Calculations on orthorhombic TiTa4 (Fmmm) with SevenNet-0 (machine-learned potential) yield a formation energy per atom of 0.00 eV per atom.